According to r²SCAN, Al₂Ba₃Si₃ (Cmcm) has an electric field gradient V_zz at the Al site of 0.70 10²¹ V/m², an EFG asymmetry parameter η at Al of 0.24 and a ²⁷Al quadrupolar coupling constant of 2.48 MHz.